Task: estimate the r²SCAN on HSE06 geometries result for Na on Ga's site in zinc-blende GaAs (space group F-43m) (charge -1, spin 1/2, about C3v symmetry, nucleus: As with 3 Ga at 2.40 to 2.41 Å and 1 Na at 2.65 Å, 4.55 Å from the atom with the most spin, mean of 3 alike).
Answer: ⁷⁵As nuclear quadrupole coupling constant -120 MHz and Voronoi atomic spin population ρ 0.018 electrons

Task: estimate the r²SCAN on HSE06 geometries result for the H-As pair (H_{i}–As_{Ge}) in argutite (germanium(IV) oxide) (charge +1, spin 1/2, about C1 symmetry, nucleus: As with 6 O at 1.80 to 2.21 Å, part of the defect and with the most spin) (remark: this charge is never the stable one).
Answer: ⁷⁵As nuclear quadrupole coupling constant -45.9 MHz and Voronoi atomic spin population ρ 0.307 electrons